{"formula": "ScGaO₃", "sg": "C2/m, no. 12", "xc": "GGA-PBE", "⟨dNN⟩ (Sc site, 6-fold coordination) [Å]": 2.138}
{"formula": "Na₂LiSc₃S₆", "sg": "P2/m, no. 10", "xc": "GGA-PBE", "⟨dNN⟩ (Sc site, 6-fold coordination) [Å]": 2.653}
{"formula": "scandium sesquioxide", "sg": "Ia3̄, no. 206", "case": "using the Lu₂O₃ cell parameters", "xc": "GGA-PBEsol", "⟨dNN⟩ (Sc site, 6-fold coordination) [Å]": 2.211}
{"formula": "Sc₂Sb₂S₃Te₃", "sg": "Cm, no. 8", "xc": "PBE+D3(BJ)", "⟨dNN⟩ (Sc site, 6-fold coordination) [Å]": 2.749}
{"formula": "Sc2GeSiO7", "sg": "Cm", "xc": "GGA-PBE", "⟨dNN⟩ (Sc site, 6-fold coordination) [Å]": 2.143}
{"formula": "Cu4In3ScO8", "sg": "P2/m", "xc": "GGA-PBEsol", "⟨dNN⟩ (Sc site, 6-fold coordination) [Å]": 2.130}